{"formula": "Mo", "sg": "Im-3m", "case": "interstitial H at the ⟨100⟩ edge dislocation, Burgers vector ⟨100⟩, line along ⟨011⟩, glide plane (011), one defect per 8.9 Å of line", "xc": "RPBE on PBEsol geometries", "remark": "the same calculation in r2SCAN missed its lab check in other metals", "binding energy to the dislocation (positive = attractive) [eV]": 1.05}
{"formula": "cubic BAs", "case": "ruthenium-on-boron substitution (Ru_B)", "xc": "DD-RSH-CAM", "remark": "unreliable, as a larger cell changes the relaxation energy greatly", "E_rel (h⁺ capture at q = 0) [eV]": 0.32}
{"formula": "CH3CH2O on Ir(111) at an initial Cp coverage of 1.9 nm⁻²", "case": "surface cell area 1.61 nm²", "xc": "rev-vdW-DF2", "remark": "this method missed its lab check on clean surfaces; the layer has a lower arrangement that the search missed; the clean surface's cell may differ in width", "adsorption energy penalty vs. the clean surface (positive = weaker binding) [eV]": 0.06}
{"formula": "wurtzite ZnO doped with 8.33% Be on the cation sites", "case": "(0001) film biaxially strained by 0%, one Zn44Be4O48 SQS, P reversal in 48 f.u., lowest path found, path unconstrained", "xc": "HSE06 on r2SCAN+rVV10 geometries", "remark": "not checked against measurements", "energy barrier to polarisation reversal, ΔEb [meV per formula unit]": 53.2}
{"formula": "amorphous In-Zn oxide (In:Zn = 2:1)", "case": "In atom (bonded to 5 O; 3.36 Å from the defect) at an O vacancy (charge 0; the missing O was bonded to 3 In; nearest metals In at 1.3 Å, In at 1.7 Å, In at 3.4 Å, Zn at 3.5 Å and In at 3.5 Å)", "xc": "LAK on r2SCAN geometries", "remark": "such values missed their lab check, which had only other elements; a learned potential made the glass; the structure isn't a minimum in HSE06; it may ionize in a larger cell; includes a lasting rearrangement of the glass", "C_Q(¹¹⁵In) [MHz]": -201}
{"formula": "amorphous gallium zinc oxide with an atomic Ga:Zn ratio of 1:2", "case": "O atom (bonded to 2 Ga and 2 Zn; 3.23 Å from the defect) at interstitial H (charge -1; as a hydroxyl; nearest metals Zn at 2.4 Å, Zn at 2.4 Å, Zn at 2.4 Å, Zn at 2.7 Å and Ga at 2.9 Å)", "xc": "LAK on r2SCAN geometries", "remark": "such values missed their lab check; a learned potential made the glass; it may ionize in a larger cell; metals trap two of the electrons, and in HSE06 such forms are almost never as stable as charge +1; includes a lasting rearrangement of the glass; the sign means little, as η is near 1", "electric quadrupole coupling constant C_Q of the O-17 nucleus [MHz]": -1.97}
{"formula": "SiO2 layer on the 4H-SiC(1-100) surface", "case": "O atom (bonded to 1 C at 1.52 Å and 2 Si at 1.83 to 1.91 Å; 4.5 Å from the defect's centre; 1.0 Å into the amorphous SiO2 from the interface) at an O vacancy (charge +2; 0.3 Å into the amorphous SiO2 from the interface) in a stack", "xc": "HSE06 hybrid DFT", "remark": "one small model of the interface", "oxygen partial atomic charge (IAO scheme, ground state) [e]": -0.60}
{"formula": "substitutional Al_Si in an a-HfO2/a-SiO2 stack between TiN(001) electrodes with an O excess of 1.7 nm⁻²", "case": "2.9 Å from the electrode's outer plane at interface 2 (with the amorphous SiO2), at a site bonded to 4 O, 8.6×10¹³ per cm²", "xc": "r2SCAN meta-GGA", "remark": "one site in one model; only its sign was checked against measurements", "ΔSBH for electrons (positive = increase in effective work function) [eV]": 0.47}